First-principles data

Within r2SCAN meta-GGA, cubic PdAg3 [Pm-3m] (remark: doubtful: it includes the strain energy of another functional's geometry) is found to have an alloy formation energy referenced to the Fm-3m phases of silver and palladium of -69.68 meV/atom. L12 Pd3Ag was studied in MACE-MPA-0 (machine-learned potential), where its alloy formation energy referenced to the Fm-3m phases of silver and palladium equals -25.06 meV/atom.